DFT results

rev-vdW-DF2 predicts that Ru(CH2CHCHCH2)(CO)3 adsorbed on Ru(0001) precovered with 7.5 CO per nm² (1.59 nm² cell) (remark: this method missed its lab check on clean surfaces) has an adsorption energy E<sub>ads</sub> (negative = bound) of -3.15 eV.
r2SCAN+rVV10//rev-vdW-DF2 predicts that SiH<sub>4</sub>* on Co/Si-terminated CoSi(100) precovered with 3.4 CH<sub>2</sub>CHCH<sub>2</sub>/nm² (1.17 nm² surface supercell) (remark: the same calculation in rev-vdW-DF2 missed its lab check on clean surfaces; the layer rearranges into a higher form than its reference, and a lower one may exist; it may split as it lands; the slab's lower magnetic state isn't used) has an adsorption energy E<sub>ads</sub> (negative = bound) of -1.04 eV and a change in adsorption energy relative to the clean surface (positive = weaker binding) of 0.28 eV.
rev-vdW-DF2 gives Ir(hfac)(CO)2 adsorbed on Ir(111) precovered with 5.0 O per nm² (1.61 nm² cell, hfac: hexafluoroacetylacetonate) (remark: this method missed its lab check on clean surfaces) an adsorption energy E<sub>ads</sub> (negative = bound) of -2.40 eV and a change in adsorption energy relative to the clean surface (positive = weaker binding) of 0.45 eV.
rev-vdW-DF2//r2SCAN+rVV10 gives SnCl4 adsorbed on bare monoclinic ZrO2(-111) (coverage 0.75 per nm², intact) (remark: not checked against measurements) an adsorption energy (negative if bound) of -2.29 eV.
RPBE//rev-vdW-DF2 predicts that CH<sub>3</sub>CN adsorbed on the Al/Co-terminated (110) surface of CoAl precovered with Al at 14.3 nm⁻² (0.91 nm² surface supercell) (remark: the same calculation in rev-vdW-DF2 missed its lab check on clean surfaces) has an adsorption energy E<sub>ads</sub> (negative = bound) of -0.54 eV and a change in adsorption energy relative to the clean surface (positive = weaker binding) of 0.63 eV.
ωB97M-V//r2SCAN+rVV10 gives dicobalt hexacarbonyl tert-butylacetylene adsorbed on bare rutile TiO2(110) (associative (non-dissociative) adsorption at 0.65 nm⁻²) (remark: not checked against measurements; depends on the slab's thickness) an adsorption energy (negative if bound) of -1.36 eV.
rev-vdW-DF2 predicts that SiH<sub>2</sub>Cl<sub>2</sub>* on TaSi<sub>2</sub>(10-12) (Si-terminated) with 15.7 F per nm² pre-adsorbed (1.53 nm² surface supercell) (remark: this method missed its lab check on clean surfaces; the surface itself rearranges; the layer rearranges into a lower form than its reference; it may split as it lands; the search may have missed a lower arrangement of the layer; may include a further rebuilding of the surface) has an adsorption energy E<sub>ads</sub> (negative = bound) of -0.34 eV.
r2SCAN+rVV10 predicts that CoCp(CO)2 adsorbed on GaN(0001), with OH on three in four of the top Ga atoms and H2O on the rest (coverage 0.95 per nm², intact) (remark: not checked against measurements; the slab has an unscreened polarization field; the surface is metastable, as it has a lower form) has an adsorption energy (negative if bound) of -0.65 eV.
r2SCAN+rVV10//rev-vdW-DF2 predicts that Ni(iPr-dad)2 adsorbed on Ni/Si-terminated NiSi(111) precovered with 3.9 I per nm² (1.54 nm² cell, iPr-dad: 1,4-diisopropyl-1,4-diazabutadiene) (remark: the same calculation in rev-vdW-DF2 missed its lab check on clean surfaces) has an adsorption energy E<sub>ads</sub> (negative = bound) of -1.30 eV.
r2SCAN+rVV10//rev-vdW-DF2 predicts that SiH<sub>4</sub> adsorbed on Br-precovered Mo(321) with 6.3 Br atoms per nm² (1.11 nm² surface supercell) (remark: the same calculation in rev-vdW-DF2 missed its lab check on clean surfaces; the layer rearranges into a higher form than its reference, and a lower one may exist; an adsorbed state may be short-lived; it may split as it lands) has an adsorption energy E<sub>ads</sub> (negative = bound) of -1.03 eV.
rev-vdW-DF2 gives AlI<sub>3</sub> adsorbate on the Al/Ni-terminated NiAl(110) surface carrying 3.0 C2H5C5H4 per nm² (1.64 nm² surface supercell) (remark: this method missed its lab check on clean surfaces; an adsorbed state may be short-lived; it may split as it lands) an adsorption energy E<sub>ads</sub> (negative = bound) of -1.66 eV.
r2SCAN+rVV10//rev-vdW-DF2 predicts that N<sub>2</sub>H<sub>4</sub> adsorbate on Rh(111) with a preadsorbed Me-amd density of 2.5 nm⁻² (1.57 nm² cell, Me-amd: N,N'-dimethylacetamidinate) (remark: the same calculation in rev-vdW-DF2 missed its lab check on clean surfaces; the slab's lower magnetic state isn't used) has an adsorption energy E<sub>ads</sub> (negative = bound) of -1.48 eV.
optB88-vdW//rev-vdW-DF2 predicts that Cu(hfac)(cod) adsorbed on Al-terminated θ-CuAl2(001) precovered with 21.9 Cu per nm² (1.83 nm² cell, cod: 1,5-cyclooctadiene, hfac: hexafluoroacetylacetonate) (remark: the same calculation in rev-vdW-DF2 missed its lab check on clean surfaces; the surface itself rearranges; the layer rearranges into a lower form than its reference; an adsorbed state may be short-lived; it may split as it lands; the layer is metastable) has an adsorption energy E<sub>ads</sub> (negative = bound) of -2.36 eV.
rev-vdW-DF2 gives ScCp3 adsorbed on Al/Sc-terminated Al3Sc(111) precovered with 2.5 (Cp) per nm² (2.03 nm² surface supercell) (remark: this method missed its lab check on clean surfaces; the surface itself rearranges; an adsorbed state may be short-lived) an adsorption energy E<sub>ads</sub> (negative = bound) of -0.95 eV and a change in adsorption energy relative to the clean surface (positive = weaker binding) of 0.53 eV.
rev-vdW-DF2 gives CH<sub>3</sub>* on NbSi<sub>2</sub>(10-12) (Si-terminated) with 16.9 Nb per nm² pre-adsorbed (1.53 nm² surface supercell) (remark: this method missed its lab check on clean surfaces; the surface itself rearranges; the layer rearranges into a lower form than its reference; an adsorbed state may be short-lived; the layer is metastable) an adsorption energy E<sub>ads</sub> (negative = bound) of -2.75 eV and a change in adsorption energy relative to the clean surface (positive = weaker binding) of -0.19 eV.
optB88-vdW//rev-vdW-DF2 gives atomic I on Si-terminated tetragonal MoSi<sub>2</sub>(112) with 6.5 I per nm² preadsorbed (1.24 nm² surface supercell) (remark: the same calculation in rev-vdW-DF2 missed its lab check on clean surfaces; the surface itself rearranges; the layer rearranges into a higher form than its reference, and a lower one may exist; the layer has a lower arrangement that the search missed) an adsorption energy E<sub>ads</sub> (negative = bound) of -1.83 eV and a change in adsorption energy relative to the clean surface (positive = weaker binding) of 0.90 eV.
rev-vdW-DF2 gives MoOBr adsorbed on Si-terminated Mo3Si(110) precovered with 8.9 O per nm² (1.35 nm² cell) (remark: this method missed its lab check on clean surfaces; the surface itself rearranges; the layer has a lower arrangement that the search missed) an adsorption energy E<sub>ads</sub> (negative = bound) of -4.96 eV.
rev-vdW-DF2//r2SCAN+rVV10 gives hexafluorobutadiene adsorbed on a free monolayer of WS2 (associative (non-dissociative) adsorption at 0.72 nm⁻²) (remark: not checked against measurements) an adsorption energy (negative if bound) of -0.37 eV.
r2SCAN+rVV10//rev-vdW-DF2 predicts that I/CoSi<sub>2</sub>(111) (adatom, Si-terminated surface, preadsorbed CO at 3.6 nm⁻²) (1.12 nm² surface supercell) (remark: the same calculation in rev-vdW-DF2 missed its lab check on clean surfaces) has an adsorption energy E<sub>ads</sub> (negative = bound) of -2.43 eV and a change in adsorption energy relative to the clean surface (positive = weaker binding) of 0.20 eV.
rev-vdW-DF2//r2SCAN+rVV10 predicts that AcOH adsorbed on the bare GaSb(110) surface (associative (non-dissociative) adsorption at 0.63 nm⁻²) (remark: the same calculation in r2SCAN+rVV10 missed its lab check) has an adsorption energy (negative if bound) of -0.76 eV.
rev-vdW-DF2//r2SCAN+rVV10 gives SiH2(NEt2)2 adsorbed on bare GaAs(110) (associative (non-dissociative) adsorption at 0.55 nm⁻²) (remark: the same calculation in r2SCAN+rVV10 missed its lab check) an adsorption energy (negative if bound) of -0.79 eV.
r2SCAN+rVV10//rev-vdW-DF2 gives CH<sub>3</sub> on the Al/Rh-terminated (110) surface of RhAl at an initial Cl coverage of 5.9 atoms nm⁻² (1.01 nm² surface supercell) (remark: the same calculation in rev-vdW-DF2 missed its lab check on clean surfaces) an adsorption energy E<sub>ads</sub> (negative = bound) of -1.39 eV and a change in adsorption energy relative to the clean surface (positive = weaker binding) of 0.51 eV.